compound; space group; system; method; remark; result
α-quartz SiO2; P3221; Os on Si's site, net spin 2 μB at charge 0 and 3 μB at charge -1, in a metastable form at charge 0; DD-r2SCAN; "a lower electronic state was found; such barriers missed their lab check, and real ones can be far lower"; "classical electron trapping barrier from configuration-coordinate potential energy curves, defect charge 0 before capture 1.92 eV; Marcus barrier height for electron trapping at the defect with charge 0 1.60 eV"
Si; -; Rh at a substitutional site (Rh_Si), μ_tot(q = +1) = 0 μB, μ_tot(q = 0) = 1 μB; DD-r2SCAN; "from an extrapolated curve; such barriers missed their lab check, and real ones can be far lower"; classical electron trapping barrier from configuration-coordinate potential energy curves, defect charge +1 before capture 0.32 eV
AlN; -; Si on the N site (Si_N), μ_tot(q = 0) = 1 μB, μ_tot(q = -1) = 0 μB; DFT (r2SCAN); such barriers missed their lab check, and real ones can be far lower; "classical electron trapping barrier from configuration-coordinate potential energy curves, defect charge 0 before capture 1.18 eV; Marcus barrier height for electron trapping at the defect with charge 0 1.17 eV; Marcus hole-capture barrier, q = -1 1.14 eV"
4H-SiC; -; Pd on the Si site (Pd_Si), hexagonal Si site, spin moment 1 μB in charge state +1 and 2 μB in charge state 0; DFT (r2SCAN); "from an extrapolated curve; such barriers missed their lab check, and real ones can be far lower"; hole capture barrier E_b (classical, CCD, initial charge state q = 0) 0.23 eV
monoclinic HfO2; -; P on the O site (P_O), 3-fold Hf-coordinated O site, mean distance 2.08 Å, total magnetic moment 0 μB for q = +1 and 1 μB for q = 0; DFT (r2SCAN); "it has rearranged away from the named sites; a lower electronic state was found; one charge is never the lowest (negative U); the carrier changes its orbital on the way; from an extrapolated curve; such barriers missed their lab check, and real ones can be far lower"; classical electron trapping barrier from configuration-coordinate potential energy curves, defect charge +1 before capture 0.00 eV
GaN; -; Na on the Ga site (Na_Ga), μ_tot(q = +1) = 3 μB, μ_tot(q = 0) = 2 μB; HISS; "the spin is unsure; from an extrapolated curve; such barriers missed their lab check, and real ones can be far lower"; "classical electron trapping barrier from configuration-coordinate potential energy curves, defect charge +1 before capture 2.13 eV; hole capture barrier E_b (classical, CCD, initial charge state q = 0) 0.01 eV"
β-Ga2O3; C2/m; N on O's site, on the O site with 3 Ga neighbours at a mean 1.87 Å, net spin 0 μB at charge +1 and 1 μB at charge 0; HISS; "a lower electronic state was found; one vibration describes it poorly; the host also self-traps holes; such barriers missed their lab check, and real ones can be far lower"; hole capture barrier E_b (classical, CCD, initial charge state q = 0) 0.11 eV
monoclinic ZrO2; -; Li on the Zr site (Li_Zr), μ_tot(q = -1) = 0 μB, μ_tot(q = -2) = 1 μB; DFT (r2SCAN); "one charge is never the lowest (negative U); one vibration describes it poorly; from an extrapolated curve; such barriers missed their lab check, and real ones can be far lower"; "classical electron trapping barrier from configuration-coordinate potential energy curves, defect charge -1 before capture 0.06 eV; Marcus barrier height for electron trapping at the defect with charge -1 0.01 eV"
Ge; -; C at a substitutional site neighboring H in an interstitial position (C_Ge–H_i), M_tot = 1 μ_B at q = 0, M_tot = 0 μ_B at q = -1, metastable state at q = -1; hybrid DFT (HSE06); "from an extrapolated curve; such barriers missed their lab check, and real ones can be far lower"; hole capture barrier E_b (classical, CCD, initial charge state q = -1) 0.09 eV
β-Si3N4; -; Pt in an interstitial position (Pt_i), μ_tot(q = +2) = 0 μB, μ_tot(q = +1) = 1 μB; DFT (r2SCAN); "the spin is unsure; a lower electronic state was found; such barriers missed their lab check, and real ones can be far lower"; "hole capture barrier E_b (classical, CCD, initial charge state q = +1) 0.09 eV; Marcus hole-capture barrier, q = +1 0.09 eV"
GaAs; -; Ga vacancy (V_Ga), μ_tot(q = 0) = 3 μB, μ_tot(q = -1) = 2 μB; hybrid DFT (HSE06); "the spin is unsure; from an extrapolated curve; such barriers missed their lab check, and real ones can be far lower"; "classical electron trapping barrier from configuration-coordinate potential energy curves, defect charge 0 before capture 0.56 eV; hole capture barrier E_b (classical, CCD, initial charge state q = -1) 0.00 eV"
alpha-Al2O3; R-3c; Pd on Al's site, net spin 1 μB at charge -2 and 0 μB at charge -3; hybrid DFT (HSE06); "the carrier changes its orbital on the way; such barriers missed their lab check, and real ones can be far lower"; "classical electron trapping barrier from configuration-coordinate potential energy curves, defect charge -2 before capture 0.01 eV; Marcus barrier height for electron trapping at the defect with charge -2 0.01 eV"